Computed values

With rigid-ion Morse (force field), we obtain for the (100) face of θ-Al2O3 (11.4 Å film) a surface energy per unit area of 1.7 J/m2. In experiments on Al2O3 (phase not stated), the mean surface energy is 0.905 J/m² (face).
With DFT-PBEsol, we obtain for the (001) surface of CoTa2O6 in P42/mnm (18.0 Å film) a surface energy per unit area of 2.3 J/m2.